formula	space group	system	method	remark	result
In-Ga-O in the amorphous phase (In:Ga at. ratio 1:1)	-	Ga atom (bonded to 4 O; 3.55 Å from the defect) at an O vacancy holding one H (charge +1; as H on metal; the missing O was bonded to 1 In and 2 Ga; nearest metals Ga at 1.9 Å, Ga at 1.9 Å, In at 2.4 Å, In at 3.4 Å and Ga at 3.5 Å)	LAK on r2SCAN geometries	such values missed their lab check; a learned potential made the glass	quadrupole coupling C_Q of ⁷¹Ga -25.6 MHz
ZrSiO4	I41/amd	vanadium (V, which isn't a vacancy) on Zr's site	HSE06 hybrid DFT	this method missed its lab check on levels	emission width at 300 K (electron capture at charge 0) 0.77 eV
hydroxylated (101) face of α-cristobalite (SiO2) bearing 4.9 Q³ silanols per nm²	-	etch step (*O)ZrF3 + H2O(g) → *OH + ZrF3(OH)(g) (H2O breaking the last Zr-O back bond; once the site has reacted with 2 HF; Zr in place of the reacting Si atom; the site also has a dative bond to *OH), 1.63 nm² cell	r2SCAN+rVV10	not checked against measurements	adsorption energy before reaction (negative if bound) -0.97 eV; reaction energy (from the separated reactants to the separated products) 1.43 eV; reaction energy (from the separated reactants to the separated products, at the best site found) 1.31 eV; reaction energy (from the separated reactants to the adsorbed products, before desorption) -0.35 eV; desorption energy of the gaseous product 1.77 eV
aluminum nitride (AlN)	-	Si-Ca pair (Si_Al–Ca_Al), charge +1, C1 symmetry	r2SCAN meta-GGA	-	mean distance from Si to 2 N neighbours (for the defect's Si) 1.746 Å; net spin moment 1 μB